Calculated properties

Formula, Space group, Method, Remark, Energy of formation [eV/atom]
Ta4Mo3, P6/mmm, hybrid DFT (HSE06), doubtful: it includes the strain energy of another functional's geometry, -0.04
tetragonal Au2SnCuIn2, No. 115, r²SCAN-L, -, -0.05
RuCuSn, P4/nmm, PET-MAD-S 1.6 (machine-learned potential), -, 0.21
monoclinic Sn2Ge3C, No. 8, DFT-PBEsol, -, 0.35
BSi2Bi, I-42d, DFT (r2SCAN), -, 0.30
rhombohedral CdIn2SiO6, No. 148, DFT (r2SCAN), -, -1.93
monoclinic V4Se4BrCl3, No. 8, r²SCAN+D3(BJ), -, -1.26
tetragonal InB4P3As2, No. 119, hybrid DFT (HSE06), -, -0.18
tetragonal RbNaSe, No. 129, DFT (r2SCAN), -, -1.31
orthorhombic CaYAu2Ga4, No. 38, r²SCAN+SOC, -, -0.71
orthorhombic Nb2Co3Ni3, No. 21, r²SCAN+rVV10, -, -0.13
hexagonal Ba5Mg, No. 189, DFT (r2SCAN), -, 0.07
monoclinic CdHg3SSeTe2, No. 8, PET-MAD-S 1.6 (machine-learned potential), -, -0.32
monoclinic NaCu2PSe3S, No. 8, hybrid DFT (HSE06), -, -0.50
LaYLuAlO6, R3, DFT (LDA), doubtful: it includes the strain energy of another functional's geometry, -3.76
Zr2Sn, P63/mmc, DFT (r2SCAN), -, -0.54
CdIn2SnAs4, I-42m, DFT (LDA), doubtful: it includes the strain energy of another functional's geometry, -0.14
rhombohedral KPtF6, No. 148, SevenNet-l3i5 (machine-learned potential), -, -1.80
arsenopyrite-type FeAsTe, -, PET-OMat-S (machine-learned potential), -, -0.25
tetragonal CuNbAl2, No. 123, DFT-PBEsol, -, -0.35
Sc4SnO2Se, P-6m2, DFT (LDA), -, -2.25
tetragonal MoAlSb, No. 107, PET-OMAD-S (machine-learned potential), -, -0.16
W2ZnSi3, P4mm, PET-OMat-S (machine-learned potential), -, -0.08
hexagonal Fe6BSi2, No. 189, MACE-MPA-0 (machine-learned potential), -, -0.32
cubic TiV2Mo, No. 225, hybrid DFT (HSE06), doubtful: it includes the strain energy of another functional's geometry, 0.04
NbInO2, R-3m, DFT-PBEsol, -, -1.76
trigonal RbK2Br3, No. 164, SevenNet-l3i5+D3(BJ) (machine-learned potential), -, -1.98
Pt3Te2, R32, hybrid DFT (HSE06), -, -0.40
ScIr2CuB2, Cmmm, DFT-PBEsol, -, -0.44
trigonal TiTa2SiC4, No. 156, SevenNet-0 (machine-learned potential), -, -0.19
monoclinic AgAu3Sn, No. 8, MACE-MPA-0 (machine-learned potential), -, -0.07
tetragonal RuPt2AgAl2, No. 115, DFT (LDA), doubtful: it includes the strain energy of another functional's geometry, -0.12